When BaBeSnO4 (space group Cm) is calculated with DFT-r2SCAN, the theoretical band gap is 3.3 eV. When rhombohedral ZnInAsSe (space group R3m) is calculated with DFT-PBEsol, the lowest optical phonon at the zone centre (negative if imaginary) is 44.22 cm⁻¹. We ran PBE0 on triclinic Pb3Sn3Se4S2 (space group P1) and found that its theoretical band gap is 1.2 eV. When Cu2BrI (space group P42cm) is calculated with r2SCAN+D3(BJ), the volume is 27 Å³/atom. When rhombohedral ordered Sc0.5In0.25Ga0.25N (space group R-3m) is calculated with DFT-PBEsol, the elastic constant C13 is 104.0 GPa, the elastic constant C33 is 388.2 GPa, the elastic constant C44 is 82.41 GPa, the Poisson's ratio (Hill average) is 0.292, the longitudinal speed of sound in a polycrystal is 7.405 km/s and the transverse speed of sound in a polycrystal is 4.014 km/s. We ran DFT-r2SCAN on cubic CoPt7 (space group Fm-3m) (remark: doubtful) and found that its net moment is 0.5 μB/atom. When rhombohedral Li2SnI6 (space group R-3) is calculated with r2SCAN+D3(BJ), the mean electron mass is 1.23 m_e. When tetragonal SrRu2GeAs (space group I4mm) is calculated with DFT-r2SCAN, the phonon-limited resistivity at 300 K is 25 μΩ cm. We ran DFT-r2SCAN on tetragonal Ag2CuVTe4 (space group P-42m) (remark: doubtful) and found that its mean electron mass is 2.79 m_e. When rhombohedral MgSnS3 (space group R-3) is calculated with DFT (LDA), the mean electron mass is 0.15 m_e. We ran DFT-PBEsol on TaMoZnPt (space group Pmmm) and found that its theoretical band gap is 0.0 eV. When Al2Se5 (space group I4/m) (-1% biaxial strain in the (001) plane) is calculated with PBEsol+D3(BJ)-ATM, the static permittivity is 20. When AgAl4Si (space group I41/amd) is calculated with DFT-PBEsol, the energy of formation is 0.0 eV/atom. When triclinic KSnS3 (space group P-1) ((001)-plane biaxial strain: -4.5%) is calculated with DFT-r2SCAN (remark: without LO-TO splitting), the top optical phonon is 478 cm-1. When hexagonal HfCu2Al (space group P63/mmc) is calculated with DFT (LDA) (remark: doubtful: it includes the strain energy of another functional's geometry), the energy of formation is -0.4 eV/atom. We ran DFT-PBEsol on delafossite AgInO2 (-2% uniaxial deformation along [11-20]) and found that its lowest optical phonon at the zone centre (negative if imaginary) is 82.50 cm⁻¹. We ran MN12-SX on cubic In2Ge2Te7 (space group Fd-3m) and found that its theoretical band gap is 0.0 eV. We ran DFT-PBEsol on pyrochlore Lu2Ti2O7 (+1% uniaxial deformation along [001]) and found that its energy relative to the unstrained cell is 1.050 meV/atom and its uniaxial stress, positive in tension is 3.000 GPa. When monoclinic Ag2Sb2O7 (space group C2/m) is calculated with DFT-r2SCAN, the density of states within about 0.4 eV of the Fermi level is 0.301 states/eV per atom. We ran DFT-PBEsol on tetragonal Na2KPO4 (space group I-42m) (remark: without LO-TO splitting) and found that its top optical phonon is 979 cm-1. We ran HSE06+D3(BJ) on WNbS2Se2 (space group Amm2) and found that its volume is 19 Å³/atom. We ran BLYP on tetragonal AlB3N4 (space group P-4m2) and found that its volume is 7 Å³/atom. When monoclinic SrSnHgO2Cl2 (space group Cm) is calculated with DFT-PBEsol, the density is 5.798 g/cm³, the mean distance to the nearest neighbour is 2.383 Å, the lattice constant a is 11.72 Å, the lattice constant b is 3.831 Å and the β of the conventional cell is 122.7 °. When rhombohedral ordered Hg0.4Zn0.6Se0.8Te0.2 (space group R3m) is calculated with DFT-PBEsol (remark: without LO-TO splitting), the top optical phonon is 225 cm-1. We ran SevenNet-l3i5 (machine-learned potential) on monoclinic SrZrBi2O8 (space group C2/m) and found that its energy of formation is -1.8 eV/atom. We ran DFT (LDA) on monoclinic RbAgAlF6 (space group C2) and found that its density of states within about 0.2 eV of the Fermi level is 0.897 states/eV per atom. We ran RPA@r2SCAN on tetragonal AlHf2Ti (space group P4/mmm) and found that its energy of formation is -0.2 eV/atom. When LaScCu2O2Te2 (space group P4mm) (on the lattice of YScCu2O2Te2) is calculated with PBEsol+SOC, the theoretical smallest direct gap is 0.727 eV. When tetragonal Na2GeN2 (space group I4/mmm) ((100)-plane biaxial strain: -1.5%) is calculated with DFT-HSE06, the theoretical smallest direct gap is 1.635 eV, the energy relative to the unstrained cell is 2.988 meV/atom and the mean in-plane stress, positive in tension is -1.984 GPa. We ran DFT-r2SCAN on delta3-MoN and found that its density of states within about 0.4 eV of the Fermi level is 0.363 states/eV per atom. When orthorhombic ordered Ba0.5Ca0.5ZrO3 (space group Imm2) is calculated with DFT-HSE06, the theoretical band gap is 5.3 eV. We ran PBEsol+DMFT on hexagonal Nb3CoAl3Si2 (space group P-62m) and found that its theoretical band gap is 0.0 eV.